Calculated properties

Task: estimate the SG4 result for LaSc2Ga2 [I4/mmm].
Answer: formation energy -0.5 eV/atom

Task: estimate the DFT-LDA result for TiCrMo [Imma] (remark: doubtful: it includes the strain energy of another functional's geometry).
Answer: formation energy 0.0 eV/atom